| formula | case | theory | remark | adsorbate formation energy averaged over the layer, 22.2 nm⁻², with the chemical potential set by O₂(g) [eV] |
|---|---|---|---|---|
| adsorbed layer of O atoms on Al-terminated Al₃Ta(110) | supercell area of 1.4 nm² | RPBE//rev-vdW-DF2 | not checked against measurements; the surface itself rearranges; at best metastable in rev-vdW-DF2; may be far too high, as forms that rebuild the surface were set aside | -3.56 |